We ran HSE06 on r2SCAN geometries on GaAs (F-43m) with F on 3.12% of the As sites (6.9×10²⁰ cm⁻³) (periodic array of neutral dopants, at the undoped r2SCAN lattice, site symmetry mm2, no spin-orbit coupling) (remark: not checked against measurements) and found that its energy shift upon doping of the lowest component of the split valence band maximum is -0.135 eV, its spectral weight of the lowest VBM-derived level is 57 %, its shift of the second-lowest VBM sublevel (doped − undoped) is 0.002 eV and its spectral weight in the next-to-lowest level arising from valence band edge splitting is 30 %.
We ran TASK on r2SCAN geometries on ZnO (space group P6_3mc) doped with 5.9×10²⁰ cm⁻³ of La replacing 1.39% of the Zn atoms (periodic array of neutral dopants, at the undoped r2SCAN lattice, no spin-orbit coupling) (remark: not checked against measurements) and found that its energy shift upon doping of the lowest component of the split valence band maximum is -0.257 eV, its spectral weight of the lowest VBM-derived level is 10 %, its shift of the second-lowest VBM sublevel (doped − undoped) is 0.026 eV and its spectral weight in the next-to-lowest level arising from valence band edge splitting is 85 %.
We ran LAK on r2SCAN geometries on Te-doped AlN (P63mc, 2.78% of N sites substituted, 1.3×10²¹ cm⁻³) (periodic array of neutral dopants, at the undoped r2SCAN lattice, site symmetry m, no spin-orbit coupling) (remark: not checked against measurements; the valence band edge is ill-defined) and found that its doping-induced valence-band-edge shift ΔEv for the lowest split component (minority spin) is -0.239 eV, its minority-spin spectral weight carried by the lowest level arising from the splitting of the valence band maximum (VBM) is 63 %, its shift of the second-lowest minority-spin VBM-derived level upon doping is 0.537 eV and its minority-spin spectral weight of the second-lowest level of the split valence band edge is 30 %.
We ran HSE06 on r2SCAN geometries on cubic BN (F-43m) with Cd/(Cd+B) = 6.25% (5.3×10²¹ cm⁻³) (periodic array of neutral dopants, at the undoped r2SCAN lattice, no spin-orbit coupling) (remark: not checked against measurements; its carriers are neither clearly free nor bound; the valence band edge is ill-defined) and found that its energy of the lowest majority-spin VBM-derived level relative to the undoped VBM is -0.966 eV, its majority-spin VB edge spectral weight in the lowest split component is 41 %, its energy of the second-lowest majority-spin VBM-derived level relative to the undoped VBM is 0.553 eV and its spectral weight of the next-to-lowest majority-spin level formed by the splitting of the top of the valence band is 45 %.
We ran r2SCAN meta-GGA on SiGe (F-43m) with Mn on 3.12% of the Si sites (7.3×10²⁰ cm⁻³) (ordered alloy, periodic array of neutral dopants, at the undoped r2SCAN lattice, no spin-orbit coupling) (remark: not checked against measurements; its carriers are neither clearly free nor bound; the valence band edge is ill-defined) and found that its energy of the lowest majority-spin VBM-derived level relative to the undoped VBM is -0.402 eV, its majority-spin VB edge spectral weight in the lowest split component is 47 %, its energy of the second-lowest majority-spin VBM-derived level relative to the undoped VBM is 0.587 eV and its spectral weight of the next-to-lowest majority-spin level formed by the splitting of the top of the valence band is 50 %.
We ran r2SCAN on r2SCAN+rVV10 geometries on 2H-MoTe2 (P63/mmc) with 6.25% of the Te atoms replaced by As (1.6×10²¹ cm⁻³) (bulk layered crystal, periodic array of neutral dopants, at the undoped r2SCAN+rVV10 lattice, no spin-orbit coupling) (remark: not checked against measurements; its carriers are neither clearly free nor bound; the valence band edge is ill-defined) and found that its energy shift upon doping of the lowest component of the split valence band maximum is -0.373 eV, its spectral weight of the lowest VBM-derived level is 35 %, its shift of the second-lowest VBM sublevel (doped − undoped) is 0.427 eV and its spectral weight in the next-to-lowest level arising from valence band edge splitting is 60 %.
When Zn2SnO4 (P4122) with Ta on 6.25% of the Zn sites (1.5×10²¹ cm⁻³) (periodic array of neutral dopants, site beside 6 O, at the undoped r2SCAN lattice, site symmetry 1, no spin-orbit coupling) is calculated with TASK on r2SCAN geometries (remark: not checked against measurements; its carriers are neither clearly free nor bound), the energy of the lowest majority-spin VBM-derived level relative to the undoped VBM is -0.344 eV, the majority-spin VB edge spectral weight in the lowest split component is 13 %, the energy of the second-lowest majority-spin VBM-derived level relative to the undoped VBM is -0.047 eV and the spectral weight of the next-to-lowest majority-spin level formed by the splitting of the top of the valence band is 62 %.
We ran TASK on r2SCAN geometries on AlN (P63mc) with Se on 2.78% of the N sites (1.3×10²¹ cm⁻³) (periodic array of neutral dopants, at the undoped r2SCAN lattice, site symmetry m, no spin-orbit coupling) (remark: not checked against measurements) and found that its energy of the lowest majority-spin VBM-derived level relative to the undoped VBM is -0.568 eV, its majority-spin VB edge spectral weight in the lowest split component is 8 %, its energy of the second-lowest majority-spin VBM-derived level relative to the undoped VBM is 0.028 eV and its spectral weight of the next-to-lowest majority-spin level formed by the splitting of the top of the valence band is 89 %.